Computed values

KCuS in Pnma, substitutional Ni on the Cu site, 1 in every 8 substituted | DFT-LDA | net spin moment of the cell 1 μB | largest spin moment on one atom 0.694 μB
tau-MnAl in P4/mmm | r2SCAN+rVV10 | density of states within about 0.4 eV of the Fermi level 0.522 states/eV per atom | spin polarisation near the Fermi level -40.82 % | largest spin moment on one atom 2.850 μB [experiment: MnAl (τ, P4/mmm): ordered moment = 1.94 μB (for Mn)]
BC8 Si, substitutional Pd, 1 in every 64 substituted | r2SCAN meta-GGA | lattice constant a 6.638 Å | mean distance from the doped site to its 4 nearest neighbours 2.389 Å | change in volume per atom -0.425 %
YFBr2, neutral Br monovacancy in a sheet, 36 atoms/cell | GGA-PBEsol | net spin moment of the cell 1 μB | largest spin moment on one atom 0.142 μB
MgRhPdZn in F-43m, substitutional Cd on the Mg site, 1 in every 8 substituted | HSE06 hybrid DFT | substitution energy 0.97 eV
Sc6Si2C in Fm-3m, (111) surface, 10.0 Å film | HSE06 hybrid DFT | work function 3.75 eV
MnCo5Ga4 in P4/mmm | BEEF-vdW | net moment 0.48 μB per atom
HfNbAg in P4/nmm, (100) surface, 5.1 Å film | r2SCAN+SOC | calculated band gap 0.00 eV
Ni5CuAl4 in P4/mmm | GGA-PBEsol | shear modulus (Hill average) 59.56 GPa | Young's modulus (Hill average) 160.7 GPa | elastic constant C11 196.4 GPa | elastic constant C12 177.8 GPa | elastic constant C13 154.2 GPa | elastic constant C33 234.3 GPa
ScPd4Ga2Al in R-3m | HSE06 hybrid DFT (remark: doubtful: it includes the strain energy of another functional's geometry) | energy of formation -0.97 eV per atom
Zr5AlC2 in P-6m2, substitutional Pb on the Al site, 1 in every 4 substituted | BEEF-vdW | substitution energy -0.12 eV
CsAlSe2 in Ama2 | GGA-PBEsol (remark: doubtful) | hole mass (harmonic mean over directions) 1.833 m_e
GaTaO4 in I41md, neutral antisite Ta on the Ga sublattice, relative to the pure elements, supercell of 48 atoms | MACE-MPA-0 (machine-learned potential) | defect formation energy -3.05 eV
V2Ir3Al in P4/mmm, (110) surface, 3.9 Å film | HSEsol+SOC | work function 4.96 eV
CoNi4 in I4/m | MACE-MPA-0 (machine-learned potential) | elastic constant C44 143.1 GPa | Poisson's ratio (Hill average) 0.292 | longitudinal speed of sound in a polycrystal 6.365 km/s | transverse speed of sound in a polycrystal 3.451 km/s | elastic Debye temperature 516.1 K
BaRuIn3 in Pm-3m, neutral In vacancy, 40-atom cell | r2SCAN meta-GGA | density of states within about 0.4 eV of the Fermi level 0.561 states/eV per atom